Computed values

optB86b-vdW run on NiAg2In (space group I4/mmm), on the lattice of AuAg2In finished: net magnetic moment μ = 0.00 Bohr magnetons per atom